First-principles data

crystal	symmetry	theory	remark	highest Γ-point phonon frequency [cm⁻¹]
Hf$_2$Ir	P4/mmm	PBEsol	without LO-TO splitting	180